When HfZrI₄Cl₂ (C2) (ε_biax = -1% in the (001) plane) is calculated with r2SCAN+D3(BJ), the R at 589 nm is 11.12 %, the refractive index n (λ = 589 nm) is 1.998, the extinction coefficient k at 589 nm is 0.065, the refractive index n (λ = 193 nm) is 2.119 and the extinction coefficient k at 193 nm is 0.933.
When Mg₂In₃ (R3̄m) (ε_biax = -3% in the (112̄0) plane) is calculated with GGA-PBEsol, the density of electronic states g(E) within roughly 0.2 eV on either side of the Fermi level is 0.356 states/eV per atom, the strain energy per atom is 10.91 meV/atom and the average of the two in-plane principal stresses (tension taken as positive) is -1.985 GPa.
When Ta2WGe2 (P4/mbm) (-3% biaxial strain in the (001) plane) is calculated with WC, the density of electronic states g(E) within roughly 0.2 eV on either side of the Fermi level is 0.541 states/eV per atom.
When La₄Rh₂Cu₃Au (Cm) is calculated with GGA-PBEsol, the mean atomic volume is 21.8 Å³ per atom.